First-principles data

With r2SCAN meta-GGA, we obtain for Ba1 Pt2 Y1 (Pmmn) a ρ of 9.81 g/cm³, a cohesive energy (E_coh) of 5.44 eV/atom and a N(EF) of 0.527 per eV per atom. With r2SCAN meta-GGA, we obtain for Os2AuAl3 (P4/mmm) a ρ of 12.84 g/cm³, a decomposition energy ΔEd (compound minus competing phases) of 0 meV/atom, a cohesive energy (E_coh) of 5.56 eV/atom and a N(EF) of 0.25 per eV per atom. Calculations on Al1 Au2 Sc1 (Fm-3m) with r2SCAN+rVV10 yield a ρ of 11.14 g/cm³, a decomposition energy ΔEd (compound minus competing phases) of 25 meV/atom, a cohesive energy (E_coh) of 4.62 eV/atom and a N(EF) of 0.44 per eV per atom. With r2SCAN+rVV10, we obtain for Cs1 H3 N4 Si2 (P2_1) a ρ of 3.54 g/cm³, a decomposition energy ΔEd (compound minus competing phases) of 30 meV/atom and a cohesive energy (E_coh) of 4.49 eV/atom. With r2SCAN meta-GGA, we obtain for Cs2 Mg2 O12 S3 (P3) a ρ of 3.17 g/cm³, a decomposition energy ΔEd (compound minus competing phases) of 55 meV/atom and a cohesive energy (E_coh) of 4.54 eV/atom. With r2SCAN meta-GGA, we obtain for Cu5 Eu1 (P6/mmm) a ρ of 8.58 g/cm³, a decomposition energy ΔEd (compound minus competing phases) of -40 meV/atom, a cohesive energy (E_coh) of 3.72 eV/atom and a N(EF) of 0.56 per eV per atom. Calculations on La1 Pt1 Sr1 (Cmcm) with DFT (PBE) yield a ρ of 6.72 g/cm³, a decomposition energy ΔEd (compound minus competing phases) of 28 meV/atom, a cohesive energy (E_coh) of 4.54 eV/atom and a N(EF) of 0.90 per eV per atom. Calculations on AcTh3N5 (R3m) with r2SCAN meta-GGA yield a ρ of 10.00 g/cm³, a decomposition energy ΔEd (compound minus competing phases) of 79 meV/atom and a cohesive energy (E_coh) of 6.66 eV/atom. Calculations on rocksalt LaS with r2SCAN meta-GGA yield a ρ of 5.56 g/cm³, a cohesive energy (E_coh) of 5.88 eV/atom and a N(EF) of 0.586 per eV per atom. As measured, it has a density of 5.61 g/cm³ (x-ray) and a cohesive energy of 281 kcal/mol, or 6.093 eV per atom (298 K). With r2SCAN+rVV10, we obtain for Ga1 Hf1 Te1 (P4/nmm) a ρ of 9.83 g/cm³, a decomposition energy ΔEd (compound minus competing phases) of 96 meV/atom, a cohesive energy (E_coh) of 4.73 eV/atom and a N(EF) of 0.42 per eV per atom. Calculations on silver subfluoride (Ag2F) (P-3m1) with r2SCAN+rVV10 yield a ρ of 8.96 g/cm³, a cohesive energy (E_coh) of 3.27 eV/atom and a N(EF) of 0.11 per eV per atom. Measurements on it find a density of 8.6 g/cm³ (hexagonal). Calculations on Ge1 Li2 Ru1 (F-43m) with DFT (PBEsol) yield a ρ of 6.16 g/cm³ and a N(EF) of 0.39 per eV per atom. With r2SCAN meta-GGA, we obtain for Si1 Th1 U1 (P2_1/m) a ρ of 11.22 g/cm³, a cohesive energy (E_coh) of 5.79 eV/atom and a N(EF) of 0.952 per eV per atom. Calculations on rhombohedral BaTiO3 (R3m) with r2SCAN meta-GGA yield a ρ of 5.94 g/cm³, a decomposition energy ΔEd (compound minus competing phases) of -41 meV/atom and a cohesive energy (E_coh) of 6.46 eV/atom. In experiments on BaTiO3 (P4mm), the density is 6012 kg/m³, or 6.012 g/cm³. With r2SCAN meta-GGA, we obtain for Ba2Ni2Ga3Al (Cm) a ρ of 5.90 g/cm³, a decomposition energy ΔEd (compound minus competing phases) of 76 meV/atom, a cohesive energy (E_coh) of 3.64 eV/atom and a N(EF) of 0.57 per eV per atom. Calculations on Ge1 P1 Rh1 (Pmn2_1) with r2SCAN meta-GGA yield a ρ of 7.25 g/cm³, a decomposition energy ΔEd (compound minus competing phases) of 54 meV/atom, a cohesive energy (E_coh) of 4.74 eV/atom and a N(EF) of 0.20 per eV per atom.